Calculated properties

Ti2CuH2 (space group I4/mmm, No. 139), (100) slab, 9.3 Å film by r²SCAN → film thickness measured between the outermost atomic centers 8.407 angstrom, minimum atomic pair distance r_min 1.827 angstrom
Mg5NiZn4 (space group P4/mmm, No. 123), (110) slab, 4.5 Å film by r²SCAN (remark: doubtful: the cells may differ in a second way, such as a distortion that only some of them made, so their differences needn't come from the stated change) → film thickness measured between the outermost atomic centers 3.546 angstrom, minimum atomic pair distance r_min 2.604 angstrom
Pb3CdSeTe3 (space group Amm2, No. 38), (010) slab, 22.0 Å film by HSE → film thickness measured between the outermost atomic centers 21.93 angstrom, minimum atomic pair distance r_min 2.623 angstrom
CsAuH3 (space group I4/mmm, No. 139), (100) slab, 9.3 Å film by HSE → film thickness measured between the outermost atomic centers 8.917 angstrom, minimum atomic pair distance r_min 1.627 angstrom